## CuGaSe2 (Pmn21)
LDA results
ρ: 5.714 g/cm³
⟨dNN⟩: 2.350 angstrom
measured: CuGaSe2 (chalcopyrite, I-42d): density 5.56 g/cm³